Simulation summary

Formula & Symmetry & Case & Method & Remark & Common logarithm of the vacancy content per matrix atom that puts half of the Br in Br–vacancy complexes at 100 °C & Common logarithm of the vacancy content per matrix atom that puts half of the Br in Br–vacancy complexes at 400 °C & Common logarithm of the vacancy content per matrix atom that puts half of the Br in Br–vacancy complexes at 800 °C \\
\hline
cubic ZrN & Fm-3m, no. 225 & one Br atom captured by the N monovacancy & r²SCAN+rVV10 on rescaled r²SCAN geometries & not checked against measurements; the small cell strains the interstitial, raising its energy & -80.4 & -44.3 & -27.6 \\
orthorhombic TiSi & Pnma, no. 62 & one Br atom captured by the Ti monovacancy & PBEsol on rescaled r²SCAN geometries & not checked against measurements; the lowest interstitial has a host atom off its site, which may take a high barrier to reach; in the undisturbed crystal it would dissolve less, bind to vacancies more strongly and perhaps move faster; the small cell strains the interstitial, raising its energy & -64.2 & -35.6 & -22.3 \\
cubic Al2Pt & Fm-3m, no. 225 & one Br atom captured by the Pt monovacancy & r²SCAN+rVV10 on rescaled r²SCAN geometries & not checked against measurements; the lowest interstitial has a host atom off its site, which may take a high barrier to reach; in the undisturbed crystal it would dissolve less, bind to vacancies much more strongly and perhaps move faster & -32.0 & -17.6 & -11.0 \\